First-principles data

compound  space group  system  functional  remark  result
monoclinic Lu2 O7 Si2(001) slab  P2$_{1}$/c  terminated by a half-occupied layer of O over Si, O, Lu, O, O, O, Lu, O, Si and 2 O  r2SCAN meta-GGA  -  E$_{surf}$ 1.55 J/m2
tetragonal Ba3 Sn2  P4$_{3}$2$_{1}$2  C replacing Sn (CSn)  HSE06 hybrid DFT  -  donor level (+/0) above E$_{v}$ 0.30 eV; donor level (+/0) below E$_{c}$ 0.45 eV
rhombohedral Cd1 F6 Pd1  R-3  missing F atom (VF), growth conditions giving the lowest defect formation energy  r2SCAN with HSE06 band edges  -  defect formation energy at the valence band maximum (q = +1) -0.30 eV; defect formation energy at the valence band maximum (q = 0) 1.26 eV; defect formation energy at the valence band maximum (q = -1) 4.94 eV
monoclinic O5 P1 Sb1(110) slab  C2/c  terminated by O over P, from the bulk band edges  r2SCAN meta-GGA  -  IP 11.23 eV
monoclinic Co2 Ge4 Y3(010) slab  C2/m  terminated by Co2 Ge4 Y3 over Co2 Ge4 Y3  r2SCAN meta-GGA  -  magnetization integrated within the sphere around each topmost Co atom 1.74 Bohr magnetons
monoclinic O12 S3 Sb2  P2$_{1}$/c  Sn replacing Sb (SnSb), atomic position 4e: 0.12, 0.2, 0.44  r2SCAN with HSE06 band edges  -  transition level (+/−) above E$_{v}$ 1.96 eV; transition level (+/−) below E$_{c}$ 3.62 eV
tetragonal Gd2 Mo3 O12(101) slab  P-42$_{1}$m  terminated by O over O and O  r2SCAN meta-GGA  -  magnetization integrated within the sphere around each topmost Gd atom 6.82 Bohr magnetons
YNiAl  P-62m  (10-10) surface, ending in Y over Ni  r2SCAN meta-GGA  -  E$_{surf}$ 1.64 J/m2
rhombohedral LaAlO3  R-3c  vacancy of Al next to interstitial H  PBE0  the host may rearrange around v_Al–H_i(+2); the host may rearrange around v_Al(+1)  E$_{b}$ (positive = bound) for v$_\text{Al}^{+}$ + H$_\text{i}^{+}$ -> (v$_\text{Al}$–H$_\text{i}$)$^{2+}$ 1.80 eV
tetragonal Ba1 La2 O5 Pt1(100) slab  P4/mbm  terminated by La over 2 O  r2SCAN meta-GGA  -  E$_{surf}$ 1.35 J/m2
zinc blende GaAs  -  Ti interstitial (Ti$_\text{i}$)  r2SCAN with HSE06 band edges  further charges may be stable  zero-phonon line (ZPL) for electron capture at q = +2 0.91 eV; lattice relaxation energy for electron capture by the +2 charge state 0.11 eV; average vibrational quantum for electron capture by a centre of charge +2 25 meV; HR factor S, lower limit (e⁻ capture, charge state +2) 4.3; classical barrier for electron capture by multiphonon emission at a center of charge +2 1.48 eV; emission peak energy for radiative electron capture in charge state +2 0.80 eV
cubic Fe3 Pt1(110) slab  Fm-3m  terminated by Fe3 Pt1 over Fe3 Pt1  r2SCAN meta-GGA  -  vacuum work function 4.88 eV
orthorhombic O4 Sr1 Y2  Cmcm  Sr self-interstitial (Sr$_\text{i}$), growth conditions giving the lowest defect formation energy  r2SCAN with HSE06 band edges  further charges may be stable  defect formation energy E^f for a mid-gap Fermi level 1.82 eV
cubic Cd8 Se1 Te7(100) slab  F-43m  terminated by a half-occupied layer of Cd over Te$_{3}$Se, from the bulk band edges  r2SCAN+rVV10  -  CBM depth below vacuum 4.36 eV
BaSrAs6  Cm  (110) surface, ending in As over 2 As, As and Sr  r2SCAN+rVV10  -  vacuum work function 5.01 eV
3C-SiC  F-43m  Si-vacancy-assisted migration of Si-site Sb, neutral, unpaired electrons: 1  HSE06 hybrid DFT  -  migration barrier in all three dimensions 5.05 eV; maximum saddle-point energy of jumps in which the solute moves 4.39 eV